Ba6Fe3Ge5Po5 (space group R-3m, no. 166) was studied in DFT-r2SCAN, where its atomic volume equals 33.7 Å3/atom.

Within DFT-r2SCAN, LiEu2RhN2 (space group Pmmm, no. 47) is found to have a crystal density of 7.18 g cm⁻³, an E_compound − E_competing phases of -10 meV atom⁻¹, an atomisation energy per atom of 4.30 eV atom⁻¹ and a DOS at E_F of 0.78 per eV per atom.

La2Mn2SiO7 (space group P-421m) was studied in DFT-r2SCAN, where its ΔH_f equals -2.99 eV atom⁻¹.

SrCa5Pb3 (space group Imm2, no. 44) was studied in DFT-r2SCAN, where its ΔH_f equals -0.69 eV atom⁻¹.

GdRhPd5Bi (space group P4/mmm, no. 123) was studied in DFT-r2SCAN, where its shear modulus of elasticity equals 50 GPa and its E equals 134 GPa.

Within DFT-r2SCAN, Li2CrO3 (space group C2/c, no. 15) is found to have an atomic volume of 8.1 Å3/atom.

Zn2Fe3O8 (space group R-3m, no. 166) was studied in r2SCAN+U, where its net magnetic moment μ equals 0.92 μ_B/atom.

Within DFT-r2SCAN, tavorite LiCo(SO4)F is found to have a crystal density of 3.41 g cm⁻³, an E_compound − E_competing phases of 9 meV atom⁻¹ and an atomisation energy per atom of 4.53 eV atom⁻¹.